Computed values

| Compound | Space group | Case | Functional | Result |
|---|---|---|---|---|
| ZrAuGaSn | Pmmm | neutral gallium on the gold site (Ga_Au), 32-atom host supercell | DFT (r2SCAN) | density of electronic states g(E) within roughly 0.4 eV on either side of the Fermi level 0.398 states/eV per atom |
| Y4Zn3Al | Pmmm | neutral carbon at an interstitial site (C_i), 32-atom host supercell | HSEsol | density of electronic states g(E) within roughly 0.4 eV on either side of the Fermi level 0.586 states/eV per atom |
| CaCuO2 | P4/mmm | copper-site iridium (Ir_Cu), 1 in every 8 substituted | DFT-PBEsol | density of electronic states g(E) within roughly 0.4 eV on either side of the Fermi level 0.262 states/eV per atom; near-E_F spin polarization -9.45 %; total magnetic moment per cell 1.586 Bohr magnetons; maximum atom-resolved spin moment 0.725 Bohr magnetons |
| LaRhPF | P4/nmm | neutral P-on-Rh antisite, 32-atom cell | hybrid DFT (HSE06) | density of electronic states g(E) within roughly 0.4 eV on either side of the Fermi level 0.247 states/eV per atom |
| ZrPd14Bi | P4/mmm | neutral palladium vacancy defect (Vac_Pd) (site 4 of 5), 32-atom host supercell | DFT (r2SCAN) | density of electronic states g(E) within roughly 0.4 eV on either side of the Fermi level 0.924 states/eV per atom |
| Nb3Te4 | P63/m | tellurium-site iodine (I_Te) (6-fold site), 1 in every 16 substituted | DFT (r2SCAN) | density of electronic states g(E) within roughly 0.4 eV on either side of the Fermi level 0.399 states/eV per atom |
| Y4Bi3 | I-43d | neutral bismuth on the yttrium site (Bi_Y), 28-atom host supercell | TM | density of electronic states g(E) within roughly 0.4 eV on either side of the Fermi level 0.842 states/eV per atom |
| Sc2Hf3Co2 | P-1 | - | DFT (r2SCAN) | density of electronic states g(E) within roughly 0.4 eV on either side of the Fermi level 1.042 states/eV per atom |